Computed values

compound & space group & system & method & avg. NN distance r_NN [Å] & shortest Au–neighbor distance in the first coordination shell [Å] & distance from Au to its farthest first-shell neighbor [Å] \\
\hline
Au-Ag-In-Bi compound Au3Ag2In2Bi3 & C2/m & +3% shear strain between [100] and [010] & GGA-PBEsol & 2.819 & 2.743 & 3.196 \\